Computed values

According to r²SCAN, SnSO₄ (P2₁/c) has a theoretical min. direct gap (incl. SOC) of 4.72 eV. According to r2SCAN+rVV10, CsNaThI₆ (P3̄1c) has a theoretical min. direct gap (incl. SOC) of 3.31 eV. According to r2SCAN+rVV10, Na₂Sn₃I₈ (C2/m) has a theoretical min. direct gap (incl. SOC) of 2.28 eV. According to r2SCAN+rVV10, Cs2RbSb2Br9 (P-3m1) has a theoretical min. direct gap (incl. SOC) of 1.91 eV. At the r2SCAN+rVV10 level, Cs₄RbKSb₂ (P6̄m2) shows a theoretical min. direct gap (incl. SOC) of 0.52 eV. At the r2SCAN+rVV10 level, CuTeBr (P21/c) shows a theoretical min. direct gap (incl. SOC) of 0.59 eV. In the lab, CuTeBr (I41/amd) shows an optical gap of 1.4 eV (single crystal, 298 K, spectral reflectance). According to r2SCAN+rVV10, Tl3Mg2Cl7 (Cmmm) has a theoretical min. direct gap (incl. SOC) of 3.80 eV. At the r2SCAN+rVV10 level, CsTlTiI₆ (P312) shows a theoretical min. direct gap (incl. SOC) of 0.97 eV. At the r²SCAN level, Rb₂TiW₃O₁₂ (C2) shows a theoretical min. direct gap (incl. SOC) of 3.31 eV. At the r2SCAN+rVV10 level, Li₂CaThTe₄ (P2/m) shows a theoretical min. direct gap (incl. SOC) of 1.13 eV. At the r²SCAN level, LaAu₃F₁₂ (R3̄c) shows a theoretical min. direct gap (incl. SOC) of 2.68 eV. According to r2SCAN+rVV10, C₆H₉BrINO (P2₁/c) has a theoretical min. direct gap (incl. SOC) of 3.85 eV. At the r2SCAN+rVV10 level, Na₂TlCl₅ (Cmcm) shows a theoretical min. direct gap (incl. SOC) of 2.05 eV. At the r²SCAN level, Ag₂UO₂F₄ (C2/m) shows a theoretical min. direct gap (incl. SOC) of 1.61 eV. At the r2SCAN+rVV10 level, KTlAg2Br6 (R3) shows a theoretical min. direct gap (incl. SOC) of 0.54 eV. According to r2SCAN+rVV10, KLiIn2I8 (P-3) has a theoretical min. direct gap (incl. SOC) of 2.55 eV.